Simulation summary

| Crystal | Space group | Functional | Nearest-neighbour Pd–Zn distance [angstrom] | Closest Zn–Zn contact distance [angstrom] | Nearest-neighbour Ba–Zn distance [angstrom] |
|---|---|---|---|---|---|
| BaPd2Zn3 | Cmcm | r²SCAN | 2.56 | 2.58 | 3.32 |